DFT results

Crystal & Space group & Case & Method & Workfunction [eV] \\
\hline
(011) orthorhombic Ag2BaIn5 surface & Immm, no. 71 & In-terminated, with Ag beneath & r2SCAN & 4.3 \\
Pd5Se & C2/m & (21-1) surface, ending in Pd over Pd3Se & r2SCAN & 5.0 \\
(10-10) hexagonal GaPdU surface & P-62m, no. 189 & terminated by a half-occupied layer of Ga, with GaPdU beneath & r2SCAN & 3.7 \\
La2Ni2Zn3Al & Cm & (001) surface, ending in half a plane of Zn over LaNi & r2SCAN & 3.5 \\
(001) ortho-II YBCO6.5 surface & - & terminated by 2 Cu, with 4 O beneath & r2SCAN & 5.7 \\
(100) tetragonal GaHf2Sb3 surface & P-4m2, no. 115 & terminated by a half-occupied layer of HfGaSb, with HfSb2 beneath & r2SCAN & 4.5 \\
(10-12) hexagonal AuGeLa surface & P6_3mc, no. 186 & Au-terminated, with Ge and 2 La beneath & r2SCAN & 3.3 \\
A15 V3Ir & Pm-3n & (111) surface, ending in Ir over 3 V & r2SCAN & 4.1 \\